First-principles data

DFT-HSE06 predicts that an Y atom occupying a Hf lattice site paired with a La atom occupying a Zr lattice site in ordered Hf₀.₅Zr₀.₅O₂ (Pc) (polar orthorhombic phase, Hf and Zr in alternate (001) planes, charge -1, spin 1/2, about C1 symmetry, nucleus: Y with 7 O at 2.19 to 2.31 Å, part of the defect, 4.5 Å from the atom with the most spin) (remark: this charge is never the stable one; the isotropic part lacks core polarization) has a principal ⁸⁹Y hyperfine value (smallest in size) of -0.02 MHz, a principal ⁸⁹Y hyperfine value (middle in size) of 0.03 MHz and a principal ⁸⁹Y hyperfine value (largest in size) of -0.09 MHz. DFT-HSE06 gives a Ge atom occupying an Y lattice site paired with an Al atom occupying an Y lattice site in cubic yttria (charge 0, spin 1/2, on the Y site with 6 O at a mean 2.28 Å and the Y site with 6 O at a mean 2.28 Å, about C1 symmetry, nucleus: Y with 6 O at 2.25 to 2.37 Å, 3.79 Å from the atom with the most spin) (remark: this charge is never the stable one; the isotropic part lacks core polarization) a principal ⁸⁹Y hyperfine value (smallest in size) of -6.25 MHz, a principal ⁸⁹Y hyperfine value (middle in size) of -6.29 MHz and a principal ⁸⁹Y hyperfine value (largest in size) of -8.60 MHz.